Crystal	System	Theory	Remark	Result
reaction Ir(MeCp)(chd)* → Ir(MeCp)* + chd* on Ir(111) precovered with 5.6 CO per nm²	1.61 nm² cell, chd: 1,3-cyclohexadiene	RPBE//rev-vdW-DF2	any barrier to entering the layer is left out; DFT didn't follow the whole path	E_TS relative to the gas-phase reactant 2.64 eV
bond-breaking step HCOOH* → CHOH* + O* on oxygen-precovered ruthenium (0001), 5.9 O nm⁻²	1.02 nm² cell	rev-vdW-DF2	this method missed its lab check on clean surfaces' barriers; the barrier may be too high, as the path starts above the reactants' lowest state; any barrier to entering the layer is left out	E_TS relative to the gas-phase reactant 0.17 eV
reaction Al(CH3)3* → Al(CH3)2* + CH3* on Al-terminated γ-TiAl(110) precovered with 8.8 CH3 per nm²	1.37 nm² cell	r2SCAN+rVV10//rev-vdW-DF2	the same calculation in rev-vdW-DF2 missed its lab check on clean surfaces' barriers; the layer has a lower arrangement that the search missed; the saddle has no imaginary mode on a rigid slab; the surface itself rearranges; the layer rearranges into a higher form than its reference, and a lower one may exist; the search may have missed a lower arrangement of the layer; may include a further rebuilding of the surface; the layer is metastable; the slab's lower magnetic state isn't used	E_TS relative to the gas-phase reactant 1.00 eV
the reaction Cu(iPr-amd)* → Cu(CH3CH(CH2)NC(CH3)NCH(CH3)CH3)* + H* on Al-terminated θ-CuAl2(001) precovered with 5.5 C2H5 per nm²	1.83 nm² cell, iPr-amd: N,N'-diisopropylacetamidinate	r2SCAN+rVV10//rev-vdW-DF2	the same calculation in rev-vdW-DF2 missed its lab check on clean surfaces' barriers; the surface itself rearranges; the layer rearranges into a higher form than its reference, and a lower one may exist	E_TS relative to the gas-phase reactant -0.99 eV; transition-state destabilisation relative to the clean surface, both energies referenced to the gas (positive = less stable) 2.21 eV
SiH3N(CH3)2* → SiH2N(CH3)2* + H* on Co/Si-terminated CoSi(100) with 3.2 Me-amd per nm²	1.56 nm² cell, Me-amd: N,N'-dimethylacetamidinate	RPBE//rev-vdW-DF2	the layer has a lower arrangement that the search missed; any barrier to entering the layer is left out	E_TS relative to the gas-phase reactant 1.58 eV
*(CH3)2NNH2 → *CH3N(CH2)NH2 + *H on PF3*-precovered Mo(110), 3.6 PF3* nm⁻²	1.12 nm² cell	r2SCAN+rVV10//rev-vdW-DF2	the same calculation in rev-vdW-DF2 missed its lab check on clean surfaces' barriers; any barrier to entering the layer is left out	E_TS relative to the gas-phase reactant -1.74 eV
the reaction Rh(CH2CHCH2)3* → Rh(CH2CHCH2)2(CH2CHCH)* + H* on Rh(211) precovered with 7.9 NH per nm²	1.78 nm² cell	r2SCAN+rVV10//rev-vdW-DF2	the same calculation in rev-vdW-DF2 missed its lab check on clean surfaces' barriers; the layer rearranges into a higher form than its reference, and a lower one may exist; the barrier may be too low, as DFT didn't follow the whole path; the slab's lower magnetic state isn't used	E_TS relative to the gas-phase reactant -1.18 eV
the reaction Ru(dmbd)(CO)3* → Ru(CO)3* + dmbd* on Al-terminated RuAl(100) precovered with 1.9 CH3CH(CH2)CH3 per nm²	1.61 nm² cell, dmbd: 2,3-dimethylbutadiene	optB88-vdW//rev-vdW-DF2	the same calculation in rev-vdW-DF2 missed its lab check on clean surfaces' barriers; any barrier to entering the layer is left out; DFT didn't follow the whole path	E_TS relative to the gas-phase reactant -1.33 eV
the reaction H2* → 2 H* on Si-terminated PtSi(011) (axes b < a < c) precovered with 11.4 F per nm²	1.58 nm² cell	r2SCAN+rVV10//rev-vdW-DF2	the same calculation in rev-vdW-DF2 missed its lab check on clean surfaces' barriers; the layer has a lower arrangement that the search missed; the surface itself rearranges; counts from the reactant's rearranged layer; the search may have missed a lower arrangement of the layer; may include a further rebuilding of the surface; the layer is metastable	E_TS relative to the gas-phase reactant 1.25 eV
the reaction Ni(dmap)2* → Ni(CH3N(CH3)CH2C(CH3)O)(dmap)* + H* on Al/Ni-terminated NiAl(110) precovered with 1.8 CH3CH(CH2)CH3 per nm²	1.64 nm² cell, dmap: 1-dimethylamino-2-propoxide	RPBE//rev-vdW-DF2	the barrier may be far too high, as the path may not begin at the reactant's lowest pose; any barrier to entering the layer is left out	E_TS relative to the gas-phase reactant 1.72 eV
the reaction SiH2I2* → SiHI2* + H* on Si-terminated tetragonal MoSi2(112) precovered with 4.0 PF3 per nm²	1.24 nm² cell	optB88-vdW//rev-vdW-DF2	the same calculation in rev-vdW-DF2 missed its lab check on clean surfaces' barriers; the layer has a lower arrangement that the search missed; the surface itself rearranges; the layer rearranges into a lower form than its reference; the search may have missed a lower arrangement of the layer; only an estimate, as no saddle converged	E_TS relative to the gas-phase reactant 0.52 eV
the reaction Si2Cl6* → 2 SiCl3* on Si-terminated TaSi2(10-12) precovered with 7.9 Cl per nm²	1.53 nm² cell	r2SCAN+rVV10//rev-vdW-DF2	the same calculation in rev-vdW-DF2 missed its lab check on clean surfaces' barriers; the barrier may be too high, as the path starts above the reactants' lowest state; the surface itself rearranges; counts from the reactant's rearranged layer; the top may be too high, as its layer is in a higher form than the reactant's; may include a further rebuilding of the surface; DFT didn't follow the whole path	E_TS relative to the gas-phase reactant 2.55 eV; transition-state destabilisation relative to the clean surface, both energies referenced to the gas (positive = less stable) 2.18 eV
reaction Ti(CH3)2Cp2* → Ti(CH3)Cp2* + CH3* on N/Ti-terminated TiN(100)	-	RPBE//rev-vdW-DF2	the barrier may be too low, as DFT didn't follow the whole path; the top lies below the separated reactants or products	E_TS relative to the gas-phase reactant 0.57 eV
reaction SiH3Cl* → SiH3* + Cl* on Si-terminated NiSi2(111) precovered with 5.2 CH2CHCH2 per nm²	1.15 nm² cell	r2SCAN+rVV10//rev-vdW-DF2	the same calculation in rev-vdW-DF2 missed its lab check on clean surfaces' barriers; the layer has a lower arrangement that the search missed; the surface itself rearranges; the layer rearranges into a higher form than its reference, and a lower one may exist; the search may have missed a lower arrangement of the layer; only an estimate, as no saddle converged	E_TS relative to the gas-phase reactant 1.94 eV; transition-state destabilisation relative to the clean surface, both energies referenced to the gas (positive = less stable) 1.63 eV
Al(CH3)3* → Al(CH3)2* + CH3* on Cl-precovered (7.8 nm⁻²) Al/Ir-terminated IrAl(110)	1.02 nm² cell	RPBE//rev-vdW-DF2	the layer rearranges into a higher form than its reference, and a lower one may exist; any barrier to entering the layer is left out; only an estimate, as no saddle converged	E_TS relative to the gas-phase reactant 0.61 eV
oxygen transfer to the surface (WO2* → WO* + O*) on tetragonal WSi2(112) with Si termination and an initial Si adatom density of 16.9 nm⁻²	1.24 nm² cell	rev-vdW-DF2	this method missed its lab check on clean surfaces' barriers; the layer has a lower arrangement that the search missed; the surface itself rearranges	E_TS relative to the gas-phase reactant -4.94 eV; transition-state destabilisation relative to the clean surface, both energies referenced to the gas (positive = less stable) -0.44 eV
reaction Ti(N(CH3)2)2Cl2* → Ti(CH3NCH2)(N(CH3)2)Cl2* + H* on Si-terminated C49-TiSi2(021) (axes a < c < b)	-	RPBE//rev-vdW-DF2	the barrier may be too low, as DFT didn't follow the whole path	E_TS relative to the gas-phase reactant 1.36 eV
reaction Ni(CH2CHCH2)(Cp)* → Ni(cyclo[CCHCHCHCH])(CH2CHCH2)* + H* on Ni-terminated δ-Ni2Si(100) (axes b < a < c) precovered with 4.8 I per nm²	1.05 nm² cell	RPBE//rev-vdW-DF2	the layer rearranges into a higher form than its reference, and a lower one may exist	E_TS relative to the gas-phase reactant 3.56 eV
loss of SiH3 from adsorbed SiH3N(CH3)2, giving N(CH3)2* and SiH3*, on Si-terminated NbSi2(10-12) already carrying 7.8 CH3 per nm²	1.53 nm² cell	r2SCAN+rVV10//rev-vdW-DF2	the same calculation in rev-vdW-DF2 missed its lab check on clean surfaces' barriers; the saddle has no imaginary mode on a rigid slab; the surface itself rearranges; the layer rearranges into a higher form than its reference, and a lower one may exist; may include a further rebuilding of the surface	E_TS relative to the gas-phase reactant 1.14 eV
reaction AlH(CH3)2* → AlH(CH3)* + CH3* on Al/Co-terminated CoAl(110) precovered with 6.6 CH3 per nm²	0.91 nm² cell	optB88-vdW//rev-vdW-DF2	the same calculation in rev-vdW-DF2 missed its lab check on clean surfaces' barriers; the saddle has no imaginary mode on a rigid slab; the layer rearranges into a higher form than its reference, and a lower one may exist	E_TS relative to the gas-phase reactant -0.49 eV
H loss from adsorbed SiH2I2 to give SiHI2* and H* on Ni/Si-terminated NiSi(111) with 7.8 atoms/nm² of predeposited Ni	1.16 nm² cell	RPBE//rev-vdW-DF2	the path may rise further; only an estimate, as no saddle converged; further bonds break past the saddle; the top lies below the separated reactants or products	E_TS relative to the gas-phase reactant -2.42 eV
the reaction RuO4* → RuO3* + O* on Ru/Si-terminated CsCl-type RuSi(110) precovered with 6.2 Cl per nm²	0.97 nm² cell	rev-vdW-DF2	this method missed its lab check on clean surfaces' barriers; the saddle has no imaginary mode on a rigid slab; the surface itself rearranges; the layer rearranges into a higher form than its reference, and a lower one may exist; the search may have missed a lower arrangement of the layer	E_TS relative to the gas-phase reactant -3.72 eV; transition-state destabilisation relative to the clean surface, both energies referenced to the gas (positive = less stable) 0.14 eV
reaction Sc(MeCp)3* → Sc(MeCp)2* + (MeCp)* on Al/Sc-terminated Al3Sc(111) precovered with 2.5 CH3CH(CH2)CH3 per nm²	2.03 nm² cell	r2SCAN+rVV10//rev-vdW-DF2	the same calculation in rev-vdW-DF2 missed its lab check on clean surfaces' barriers; the barrier may be too high, as the path starts above the reactants' lowest state; any barrier to entering the layer is left out; only an estimate, as no saddle converged	E_TS relative to the gas-phase reactant -0.20 eV
Co(CH2CHCH2)(CO)3(ads) → Co(CH2CHCH2)(CO)2(ads) + CO(ads) on Co(0001)	-	optB88-vdW//rev-vdW-DF2	the same calculation in rev-vdW-DF2 missed its lab check; it probably has a faster way to split; the saddle is mainly another motion than the bond's breaking	E_TS relative to the gas-phase reactant -2.33 eV
decomposition of AlH(CH3)2* to Al(CH3)2* + H* over Al/Rh-terminated RhAl(110) in the presence of coadsorbed CH3 (7.9 nm⁻²)	1.01 nm² cell	RPBE//rev-vdW-DF2	the surface itself rearranges; the layer rearranges into a higher form than its reference, and a lower one may exist; any barrier to entering the layer is left out	E_TS relative to the gas-phase reactant 1.26 eV
the reaction SiH4* → SiH3* + H* on Si-terminated Mo3Si(110) precovered with 17.7 Si per nm²	1.35 nm² cell	RPBE//rev-vdW-DF2	the saddle has no imaginary mode on a rigid slab; the search may have missed a lower arrangement of the layer	E_TS relative to the gas-phase reactant 1.05 eV